free-standing (100) slab of monoclinic (P21/c) HfO$_2$ with 6 cation layers, with 2 adsorbed HF per face in a 27 Å² surface unit cell by r²SCAN+rVV10 (remark: not checked against measurements; sensitive to the arrangement of H; the k-mesh can miss a band edge) → E$_{vac}$ − E$_{VBM}$ averaged over both surfaces 7.97 eV, average electron affinity (EA) of the top and bottom surfaces 3.24 eV, calculated band gap (counting any surface states) 4.74 eV
a free-standing (001) film of 6 cation layers cut from tetragonal (P42/nmc) ZrO2, indexed on a 3.6 × 3.6 × 5.2 Å cell, with 1 × (O replaced by 2 Cl) on each face per 26 Å² cell by r²SCAN+rVV10 (remark: not checked against measurements; it may have no barrier to the lower form; only metastable; the k-mesh can miss a band edge) → E$_{vac}$ − E$_{VBM}$ averaged over both surfaces 8.11 eV, average electron affinity (EA) of the top and bottom surfaces 4.70 eV, calculated band gap (counting any surface states) 3.42 eV
a free-standing (010) film of 6 cation layers cut from polar orthorhombic (Pca21) Hf0.5Zr0.5O2, polar axis c, Hf and Zr in alternate planes, bare by HSE06 on r²SCAN+rVV10 geometries (remark: this method missed its lab check; the k-mesh can miss a band edge) → ionization energy from the bulk VBM averaged over both surfaces 8.48 eV